DFT results

At the DFT (r2SCAN) level, the recoil ejection of Ge from the surface of bare Ge(111), with adatoms and rest atoms (2×2) (kick along the outward normal to the Ge atom, which has 3 Ge-Ge bonds to the surface and lies 0.73 Å below the highest atom, 1.66 nm² cell at 0 K) shows a mean length of its Ge-Ge bonds to the surface (before the kick) of 2.48 Å.